Simulation summary

optB88-vdW//rev-vdW-DF2 predicts that nitrogen adatom on PF3-precovered rhodium (111) (3.0 × 10¹⁴ PF3 per cm²) (surface cell area 1.01 nm²) (remark: the same calculation in rev-vdW-DF2 missed its lab check on clean surfaces) has a formation energy (against NH3(g) and H2(g)) of 0.41 eV and a change in adsorption energy from the clean surface (positive if weaker) of 0.05 eV.

rev-vdW-DF2 predicts that dmap adsorbed on Al/Cu-terminated θ-CuAl2(101) (dmap: 1-dimethylamino-2-propoxide) (remark: this method missed its lab check) has a formation energy (against CH4(g), H2O(g), NH3(g) and H2(g)) of 2.39 eV.

optB88-vdW//rev-vdW-DF2 predicts that SiH2I on the Si-terminated tetragonal WSi2(112) surface at an initial I coverage of 5.6 atoms/nm² (surface cell area 1.24 nm²) (remark: the same calculation in rev-vdW-DF2 missed its lab check on clean surfaces; the surface itself rearranges; the layer rearranges into a higher form than its reference, and a lower one may exist; an adsorbed state may be short-lived; the layer has a lower arrangement that the search missed; may include a further rebuilding of the surface) has a formation energy (against SiH4(g), HI(g) and H2(g)) of -0.76 eV and a change in adsorption energy from the clean surface (positive if weaker) of 1.04 eV.

optB88-vdW//rev-vdW-DF2 gives nitrogen adatom on CH2CHCH2-precovered iridium (111) (2.9 × 10¹⁴ CH2CHCH2 per cm²) (surface cell area 1.03 nm²) (remark: the same calculation in rev-vdW-DF2 missed its lab check on clean surfaces) a formation energy (against NH3(g) and H2(g)) of 0.42 eV and a change in adsorption energy from the clean surface (positive if weaker) of -0.10 eV.

r²SCAN predicts that interstitial O near the interface of amorphous HfO2 on amorphous InGaZn4O7 (0.3 Å into the amorphous HfO2 from interface 2, bonded to 1 O at charge +2, bonded to 1 Hf + 1 In + 1 Zn at charge -2, Fermi level at the VBM of amorphous InGaZn4O7, against O2 molecules) (remark: one site in one model; the defect moves or rebonds away from this site; not converged with the cell's size; not checked against measurements) has a formation energy (charge 0) of 0.70 eV.

optB88-vdW//rev-vdW-DF2 gives SiH2I adsorbed on Si-terminated IrSi(011) (axes b < a < c) precovered with 19.1 Ir per nm² (1.57 nm² cell) (remark: the same calculation in rev-vdW-DF2 missed its lab check on clean surfaces; the surface itself rearranges; an adsorbed state may be short-lived) a formation energy (against SiH4(g), HI(g) and H2(g)) of -2.83 eV.

rev-vdW-DF2 gives Al(CH3)2Cp adsorbed on Al/Cu-terminated η2-CuAl(001) (axes b < c < a) (remark: this method missed its lab check) a formation energy (against Al(CH3)2Cp(g)) of -1.55 eV and a formation energy (against Al(s), CH4(g) and H2(g)) of 5.50 eV.

HSE06 (relaxed in HSE06) gives substitutional F on the O site in amorphous Ga-Zn-O (Ga:Zn = 1:2) (mean over sites, Fermi level at the conduction band minimum, against ½F2 and ½O2) (remark: a learned potential made the glass; not checked against measurements) a formation energy (charge +1) of -0.45 eV.

rev-vdW-DF2 predicts that Hf(CH2)(CH3)Cp2 adsorbed on Si-terminated HfSi(210) (axes b < c < a) (remark: this method missed its lab check) has a formation energy (against Hf(s), CH4(g) and H2(g)) of 9.50 eV.

optB88-vdW//rev-vdW-DF2 gives Co(PF3)4* on Co/Si-terminated CoSi(100) precovered with 5.1 P*/nm² (surface cell area 1.56 nm²) (remark: the same calculation in rev-vdW-DF2 missed its lab check on clean surfaces; the surface itself rearranges) a formation energy (against Co(s), HF(g), PH3(g) and H2(g)) of -8.40 eV.

HSE06 gives an O vacancy in amorphous In-Hf-Zn oxide (In:Hf:Zn = 3:1:2) (mean over 3 sites with 2 In + 2 Zn around the O site, Fermi level at the conduction band minimum, against ½O2) (remark: a learned potential made the glass; not checked against measurements; some of its traps are shallow in r2SCAN, and may ionise in a larger cell; at some sites another trap is over 1 eV lower) a formation energy (charge 0) of 3.36 eV.

r²SCAN gives near-interfacial oxygen vacancy in the HfO2/GaN(0001) system (3.0 Å into amorphous HfO2 from interface 1 (Ga face, (0001), of GaN), site bonded to 3 Hf, E_F at the GaN VBM, relative to O2 molecules) (remark: one site in one model; includes a wider rearrangement of the stack; the defect moves or rebonds away from this site; not checked against measurements) a formation energy (charge +1) of 2.72 eV.

HSE06 predicts that V_O near the a-La2O3/a-SiO2 interface (5.8 Å deep in amorphous La2O3 measured from interface 2, site bonded to 3 La atoms, Fermi level at its own VBM, O2 molecules as reservoir) (remark: one site in one model; a lower structure may be missing; not checked against measurements) has a formation energy (charge +2) of -2.28 eV.

r²SCAN gives substitutional arsenic on the silicon site in the vicinity of the polar-face 4H-SiC/SiO2 interface (2.5 Å into the amorphous SiO2 from interface 2, the C face, (000-1), of 4H-SiC against SiO2, at a site bonded to 1 C + 3 O, Fermi level at the VBM of 4H-SiC, against grey As and Si) (remark: one site in one model; not checked against measurements) a formation energy (charge 0) of 5.45 eV and a formation energy (charge -1) of 7.33 eV.

r²SCAN predicts that interstitial-type H defect near the interface of an orthorhombic HfO2(100) layer on non-crystalline Al2O3 (3.5 Å into the amorphous Al2O3 from interface 1, bonded to 1 O at charge +1, bonded to 2 Al at charge -1, Fermi level at the VBM of orthorhombic HfO2, against H2 molecules) (remark: one site in one model; not checked against measurements) has a formation energy (charge 0) of 2.47 eV and a formation energy (charge -1) of 4.17 eV.

HISS predicts that O interstitial near the amorphous Al2O3/amorphous SiO2 interface (4.7 Å into the amorphous Al2O3 layer from interface #1, charge-+1 geometry bonded to 2 Al + 1 O, charge--2 geometry bonded to 3 Al, E_F at a-Al2O3 VBM, against the O2 molecule) (remark: one site in one model; includes a wider rearrangement of the stack; not converged with the cell's size; not checked against measurements) has a formation energy (charge -1) of 3.50 eV.

optB88-vdW//rev-vdW-DF2 gives adsorbed CH2CH(CH2)N on Al-terminated NiAl(100) (remark: the same calculation in rev-vdW-DF2 missed its lab check) a formation energy (against CH4(g), NH3(g) and H2(g)) of 0.73 eV.

HISS gives near-interface H interstitial in HfSiO4/Si(001) (0.2 Å into the amorphous HfSiO4 from interface 1, the upper (001) face of Si against HfSiO4, bonded to 1 Si at charge +1, bonded to 1 Si at charge -1, Fermi level at the VBM of Si, against H2 molecules) (remark: one site in one model; its depth differs with its charge; not checked against measurements) a formation energy (charge -1) of 1.82 eV.

HISS predicts that O_i near the interfaces of Hf0.5Zr0.5O2 with a SiO2 interlayer on Si(001) (0.9 Å into the amorphous SiO2 from interface 1, the upper (001) face of Si against SiO2, bonded to 2 Si at charge +1, bonded to 2 Si at charge -2, Fermi level at the VBM of Si, against O2 molecules) (remark: one site in one model; its rebonding leaves an atom further out short of a bond; the defect moves or rebonds away from this site; not converged with the cell's size; not checked against measurements) has a formation energy (charge +1) of -1.42 eV, a formation energy (charge 0) of -1.16 eV and a formation energy (charge -1) of -0.27 eV.

optB88-vdW//rev-vdW-DF2 predicts that SiH3SiHSiH3 adsorbed on Si-terminated C54-TiSi2(111) precovered with 3.9 (Cp) per nm² (1.82 nm² cell) (remark: the same calculation in rev-vdW-DF2 missed its lab check on clean surfaces; the layer rearranges into a higher form than its reference, and a lower one may exist; the layer has a lower arrangement that the search missed) has a formation energy (against SiH4(g) and H2(g)) of 0.98 eV.

rev-vdW-DF2 gives adsorbed SiH3SiHSiH3 on Si-terminated Mo5Si3(110) (remark: this method missed its lab check) a formation energy (against SiH4(g) and H2(g)) of -1.59 eV.

HSE06 (relaxed in HSE06) gives a single H₂O (molecular or dissociated into 2 OH) in a-InGaO (In:Ga = 3:1) (mean over sites at the edges of voids, E_F at the conduction-band minimum, relative to water vapour) (remark: a learned potential made the glass; not checked against measurements, and a related check on crystals missed; without dispersion) a formation energy (charge 0, as a whole molecule) of -0.22 eV.

HISS predicts that interstitial O near the interface of SiO2 on Si(110) (1.2 Å into the Si from interface 2, bonded to 2 Si at charge 0, bonded to 2 Si at charge -2, Fermi level at the VBM of Si, against O2 molecules) (remark: one site in one model; its rebonding leaves an atom further out short of a bond; not checked against measurements) has a formation energy (charge -2) of 1.87 eV.

HISS predicts that an In vacancy near the interface of Al2O3 on an In-terminated InP(001) surface (0.2 Å into the InP from interface 1, the upper cation-terminated (001) face of InP against Al2O3, at a site bonded to 3 O + 2 P, Fermi level at the VBM of InP, against tetragonal In) (remark: one site in one model; not converged with the cell's size; a hybrid's energy for a metal is a doubtful reference; not checked against measurements) has a formation energy (charge -3) of 7.36 eV.